Calculated properties

## bixbyite In2O3 (Ia-3), vanadium (V, which isn't a vacancy) on In's site, charge 0, spin 1, on the In site with 6 O at a mean 2.19 Å, about C2 symmetry, nucleus: In with 6 O at 2.16 to 2.21 Å, 3.34 Å from the atom with the most spin, mean of 2 alike
PBEsol on HSE06 geometries results
remark: the isotropic part lacks core polarization
Fermi contact hyperfine parameter a of ¹¹⁵In: 151 MHz
anisotropic ¹¹⁵In hyperfine interaction constant b (A∥ = a + 2b): 0.88 MHz